Simulation summary

Calculations on monoclinic HgCd2Te2Se (Cm) with hybrid DFT (HSE06) yield a calculated band gap of 0.88 eV.